tetragonal Sc2IrPt in P4/mmm / r²SCAN / avg. Fermi velocity v_F 6.590 10⁵ m/s
orthorhombic bismuth vanadium tetraoxide in Pnna / HSE / a-axis length 5.838 Å / unit-cell edge length b 11.01 Å / c lattice constant 4.948 Å
orthorhombic Sr2AgCuBi2 in Amm2 / r²SCAN / volume 29.1 Å^3/atom
orthorhombic Ta3Mo (100) surface in Pmma, d_slab = 9.2 Å / SCAN+rVV10 (remark: doubtful: it includes the strain energy of another functional's geometry) / specific surface energy 2.87 J/m2